Simulation summary

Task: estimate the r2SCAN+rVV10 result for MgSiS3 in P21/m (at 300 K).
Answer: third-order anharmonic force in classically sampled thermal configurations as a percent of the harmonic force 17, 4ph percentage of the scattering rate of heat-carrying modes 10 and tunnelling contribution as a percentage of thermal conductivity 3

Q: What does DFT (r2SCAN) give for Li6WN4 in P42/nmc (at 600 K)?
A: The third-order anharmonic force in classically sampled thermal configurations as a percent of the harmonic force is 24, the 4ph percentage of the scattering rate of heat-carrying modes is 8 and the tunnelling contribution as a percentage of thermal conductivity is 17.